Simulation summary

an O vacancy near the interface of HfSiO4 on Si(001), 7.1 Å into the amorphous HfSiO4 from interface 1, the upper (001) face of Si against HfSiO4, total charge 0, reaction: the O vacancy + H2 → 2 H on its cations; HISS (remark: one path at one site in one model; not checked against measurements); IS energy referenced to the separated reactants, neutral site and gas-phase H₂ -0.20 eV; ΔETS vs. neutral site + H₂(g) 0.50 eV; ΔEFS vs. neutral site + H₂(g) -0.89 eV
V_O defect in the interface region of Al₂SiO₅ on GaN(0001), 1.1 Å into the amorphous Al2SiO5 from interface 2, the N face, (000-1), of GaN against Al2SiO5, total charge 0, reaction: among the atoms of the O vacancy + H2, a step that breaks Al-Si and H-H and forms Al-H, Al-H, Al-H, O-Si and Si-H; r²SCAN+rVV10 (remark: one path at one site in one model; not checked against measurements); IS energy referenced to the separated reactants, neutral site and gas-phase H₂ 0.04 eV; ΔEFS vs. neutral site + H₂(g) -0.15 eV
an O vacancy near the interface of amorphous Al2O3 on amorphous SiO2, 5.2 Å into the amorphous Al2O3 from interface 1, total charge 0, reaction: among the atoms of the O vacancy + H2, a step that breaks Al-O, Al-H, Al-H, Al-O, Al-H and Al-O and forms Al-O, Al-O, Al-O and Al-H; r²SCAN+rVV10 (remark: one path at one site in one model; not checked against measurements); IS energy referenced to the separated reactants, neutral site and gas-phase H₂ -1.52 eV
a regular Si-Si bond near the interface of SiO2 on Si0.75Ge0.25(001) strained to Si, 1.5 Å into the Si0.75Ge0.25 from interface 1, total charge 0, reaction: Si-Si + H2 → Si-H + H-Si; r2SCAN meta-GGA (remark: one path at one site in one model; not checked against measurements); IS energy referenced to the separated reactants, neutral site and gas-phase H₂ 1.24 eV; ΔETS vs. neutral site + H₂(g) 2.29 eV; ΔEFS vs. neutral site + H₂(g) 0.83 eV
ordinary Si-O bond in the near-interface region of a-HfO₂ on a-SiO₂, model 2, 0.7 Å into the amorphous SiO2 from interface 1, total charge 0, reaction: Si-O + H2 → Si-H + H-O; r2SCAN meta-GGA (remark: one path at one site in one model; an end point may not be fully relaxed; may include a change elsewhere in the stack; not checked against measurements); IS energy referenced to the separated reactants, neutral site and gas-phase H₂ -0.06 eV; ΔETS vs. neutral site + H₂(g) 2.62 eV; ΔEFS vs. neutral site + H₂(g) 1.99 eV
ordinary Hf-O bond near the o-phase Hf₀.₅Zr₀.₅O₂(100)/a-Al₂O₃ interface, 0.0 Å into the amorphous Al2O3 from interface 1, total charge 0, reaction: among the atoms of Hf-O + H2, a step that breaks Hf-O and H-H and forms Zr-H, Al-H and O-H; HSE06 hybrid DFT (remark: one path at one site in one model; not checked against measurements); IS energy referenced to the separated reactants, neutral site and gas-phase H₂ 0.37 eV; ΔEFS vs. neutral site + H₂(g) 0.91 eV
normal Zr-O bond near the interface of a-ZrO₂ on a-Al₂O₃, 1.3 Å into the amorphous ZrO2 from interface 1, total charge 0, reaction: Zr-O + H2 → Zr-H + H-O; r2SCAN meta-GGA (remark: one path at one site in one model; not checked against measurements); IS energy referenced to the separated reactants, neutral site and gas-phase H₂ 1.14 eV; ΔETS vs. neutral site + H₂(g) 1.52 eV; ΔEFS vs. neutral site + H₂(g) 0.76 eV
oxygen vacancy near the Al₂O₃/Si(001) interface, 2.8 Å into the amorphous Al2O3 from interface 1, the upper (001) face of Si against Al2O3, total charge 0, reaction: the O vacancy + H2 → 2 H on its cations; HISS (remark: one path at one site in one model; not checked against measurements); IS energy referenced to the separated reactants, neutral site and gas-phase H₂ 0.29 eV; ΔETS vs. neutral site + H₂(g) 1.11 eV; ΔEFS vs. neutral site + H₂(g) -0.98 eV
intact Si–O bond close to the SiO₂/polar-face Al₀.₂₅Ga₀.₇₅N interface, 1.4 Å into the amorphous SiO2 from interface 2, the N face, (000-1), of Al0.25Ga0.75N against SiO2, total charge 0, reaction: Si-O + H2 → Si-H + H-O; r²SCAN+rVV10 (remark: one path at one site in one model; the bonds that change differ from those named; the reactants have a lower arrangement; not checked against measurements); IS energy referenced to the separated reactants, neutral site and gas-phase H₂ -0.08 eV
intact Si–O bond close to the SiO₂/polar-face GaN interface, 1.4 Å into the amorphous SiO2 from interface 2, the N face, (000-1), of GaN against SiO2, total charge 0, reaction: Si-O + H2 → Si-H + H-O; r2SCAN meta-GGA (remark: one path at one site in one model; the bonds that change differ from those named; may include a change elsewhere in the stack; not checked against measurements); IS energy referenced to the separated reactants, neutral site and gas-phase H₂ -0.01 eV; ΔETS vs. neutral site + H₂(g) 3.00 eV; ΔEFS vs. neutral site + H₂(g) 1.72 eV